Simulation summary

Formula, Space group, Method, Result
trigonal ordered CdSe0.5Te0.5, P3m1, PET-OMat-S (machine-learned potential), C44 11.86 GPa; Poisson's ratio νH in the Hill approximation 0.341; vL (polycrystal) 3.242 km s⁻¹; shear sound speed (polycrystalline) 1.591 km s⁻¹; Debye temperature (elastic) 165.8 K
trigonal Zn2PBr, P3m1, PET-MAD-S 1.6+D3(BJ) (machine-learned potential), C44 7.66 GPa; Poisson's ratio νH in the Hill approximation 0.304